First-principles data

PtIr$_{5}$ [Cmmm] (+2% biaxial strain in the (001) plane, other dimensions held) was studied in r²SCAN+SOC, where its calculated band gap E$_{g}$ equals 0.00 eV.
Within PBEsol, Ag$_{2}$SrS$_{2}$ [P-3m1] (remark: doubtful) is found to have a static k value of 15.1.